DFT results

Mo2SnS6 (space group P3m1, No. 156), neutral sulfur monovacancy (VS) (site 4 of 6), 36-atom cell / HSE (remark: doubtful: the run may have ended in a false, metastable or unconverged electronic or spin state) / computed energy gap between occupied and unoccupied states 0.000 eV / net spin magnetic moment per cell 0.500 Bohr magnetons / maximum site-projected spin moment 0.169 Bohr magnetons
Ti2NbPd (space group P4/mmm, No. 123), (110) face, 6.7 Å film / GGA-PBEsol / computed band-gap energy 0.00 eV
ZrAgAl (space group I4mm, No. 107), (100) face, 10.6 Å film / optPBE-vdW (remark: doubtful: it includes the strain energy of another functional's geometry) / surface energy per unit area 1.73 J/m2
MoBiF6 (space group R-3), neutral Bi vacancy, 32-atom cell / RS-DDH / computed energy gap between occupied and unoccupied states 3.580 eV / net spin magnetic moment per cell 9 Bohr magnetons / maximum site-projected spin moment 2.013 Bohr magnetons
Mg2Zr6Co3Ru5 (space group Pm) / MACE-MPA-0 (machine-learned potential) / formation energy per atom -0.43 eV per atom
CoAg3Cu2 (space group P3m1), (11-20) surface, 8.2 Å film / HSE / work function 4.09 eV
CaIr2O6 (space group P-31m) / MACE-MPA-0 (machine-learned potential) / minimum optical phonon frequency ω_min at the Γ point (imaginary modes negative) 127.6 cm⁻¹
TiAu, (100) thin film, about 14 Å thick, with Pt for the outermost Au / HSE12s (remark: doubtful) / work function 4.20 eV
Ta2W4Mo (space group R-3m, No. 166), neutral tungsten monovacancy (VW) (next to 3 Mo, 4 Ta and 7 W), 28-atom cell / r²SCAN / average DOS within approximately ±0.4 eV of the Fermi level 0.517 states/eV per atom
YSbO3 (space group R3m, No. 160) / r²SCAN / theoretical density 4.848 g/cc / average distance from each atom to its closest neighbor 2.027 angstrom / lattice parameter along the a axis 6.221 angstrom / unit-cell edge length c 7.931 angstrom / average distance from Sb to its 6 nearest neighbors 2.643 angstrom
La2Pd5Si2 (space group P4/mmm, No. 123), neutral lanthanum monovacancy (VLa) (12-fold site), 36-atom cell, from the pure elements / PET-OMAD-S (machine-learned potential) / E_f 3.38 eV
Cd3Hg5Te8 (space group Cm), neutral H interstitial, 32-atom cell / HSE / computed largest spacing between adjacent energy levels near the Fermi level 0.300 eV / computed energy gap between occupied and unoccupied states 0.000 eV